[PBE+U] S3SeZn4 (P-43m, #215) (remark: doubtful: it includes the strain energy of another functional's geometry): energy of mixing from ZnSe and ZnS in the F-43m structure = 7.483 meV/atom
[MACE-MPA-0 (machine-learned potential)] CIn2O(11-20) slab (R3m, #160), 7.4 Å thick film: surface energy = 0.87 J/m2
[PBE] Al2Cd(100) slab (I4/mmm, #139), 7.6 Å thick film: mean distance to the nearest neighbour = 2.841 Å, distance between the film's outermost nuclei = 6.383 Å, shortest distance between two atoms = 2.765 Å
[PBEsol] Zn2PI (P3m1), (11-20) surface, 6.1 Å film: surface energy = 0.35 J/m2